compound & symmetry & method & atomic volume [Å3/atom] \\
\hline
CdAlSbS & I212121, no. 24 & hybrid DFT (HSE06) & 26.9 \\
Sr2CdSbP & Cmc21, no. 36 & DFT (r2SCAN) & 30.5 \\
Ba2Ni2Rh & R-3m, no. 166 & DFT (r2SCAN) & 29.4 \\
InGa2As3 & Cc, no. 9 & DFT (r2SCAN) & 24.5 \\
Er5P4S & I4/m, no. 87 & DFT (r2SCAN) & 21.6 \\
Mg6VO8 & Fm-3m, no. 225 & DFT (r2SCAN) & 9.9 \\
NiRhTe4 & C2/m, no. 12 & DFT (r2SCAN) & 24.2 \\
Sr3Au4Al4 & Immm, no. 71 & DFT (r2SCAN) & 22.2 \\